Within PBEsol, interstitial C at the Si-terminated NiSi2(111)/Ta-terminated WC-type TaN(0001) coincidence interface (0.88 nm² of interface per solute atom, surface cell ratio 7:12, relative rotation 10.9°, residual TaN strain -1% / -1%) (remark: not checked against measurements; an idealized interface, with no sites tried inside the TaN) is found to have a segregation energy from an interstitial site in bulk NiSi2 (negative if bound) (most stable site) of -2.64 eV.
Within r²SCAN, interstitial C at the coincidence interface of Si-terminated NiSi2(111) with Ti-terminated TiN(111) (one solute atom per 0.88 nm², matched at 7:12 surface cells, rotated by 10.9°, TiN strained by -2.8% and -2.8%) (remark: not checked against measurements; an idealized interface, with no sites tried inside the TiN) is found to have a segregation energy from an interstitial site in bulk NiSi2 (negative if bound) (most stable site) of -2.39 eV.